DFT results

crystal & symmetry & case & method & remark & result & experimental value \\
\hline
Ti2Si3 & No. 69 & point defect V_Si^{×} (site 1 of 2), 30-site supercell & r2SCAN meta-GGA & - & average nearest-neighbor outward relaxation at the defect site -0.028 Å; max. displacement of host atoms 0.299 Å & - \\
WV6Si & No. 200 & point defect Hf_V, 1 of 24 replaced & HSE12 & doubtful: the cell isn't fully relaxed & density of states within about 0.4 eV of the Fermi energy 0.505 states/eV per atom & - \\
Ta2NiF12 & No. 2 & two-dimensional crystal, 1-layer & r²SCAN+rVV10 & - & E_vac − E_VBM 8.53 eV & - \\
(110)-oriented AlMoTaTi surface & No. 99 & 11.5 Å thin film & GAM & doubtful: it includes the strain energy of another functional's geometry & surface energy 2.82 J m-2 & - \\
(10-10)-oriented AlAuHf surface & No. 189 & 17.5 Å thin film & HSE06 hybrid DFT & - & theoretical bandgap energy 0.00 eV & - \\
(100)-oriented GaZn2Hf2 surface & No. 127 & 12.8 Å thin film & r2SCAN meta-GGA & - & avg. NN distance rNN 2.595 Å; height difference between the highest and lowest nuclei in the film 11.98 Å; separation of the closest pair of atoms 2.418 Å & - \\
Mo3N2 & No. 166 & point defect C_N, 1 of 14 replaced & r2SCAN meta-GGA & - & density of states within about 0.4 eV of the Fermi energy 0.488 states/eV per atom & - \\
Al3AsSb2 & I-4m2 & - & PET-OMAD-S (machine-learned potential) & - & volume per atom 26.9 Å³/atom & - \\
LaAlO3 (lanthanum aluminate) & No. 74 & - & MACE-MPA-0 (machine-learned potential) & - & enthalpy of formation -3.47 eV per atom & La2Al2O6 (R-3c): formation enthalpy -3588 kJ/mol (298 K) \\
Sn2Se3 (tin sesquiselenide) & No. 166 & two-dimensional crystal, 1-layer & DFT-LDA & - & E_vac − EF 5.29 eV & - \\
SrNi3Ge2 & P63/mmc & - & SevenNet-0 (machine-learned potential) & - & volume per atom 16.9 Å³/atom & - \\
H4FeO2Br2 & No. 12 & - & r²SCAN+rVV10 & - & largest single-site spin moment (m_max) 3.482 μ_B & - \\